Computed values

compound; case; functional; smallest bond length between C of the adsorbate and Ir of the surface [Å]; longest carbon-carbon bond length in the adsorbate [Å]; max. C-H bond length (adsorbate) [Å]
N-precovered Ir(111) (3.9 N per nm²) with adsorbed CH2CCHC; 1.03 nm² cell; rev-vdW-DF2; 1.99; 1.47; 1.10